Computed values

Ca3BiTaO7 [I4mm], at 2 GPa by vdW-DF-C09 -> calculated energy gap 0.00 eV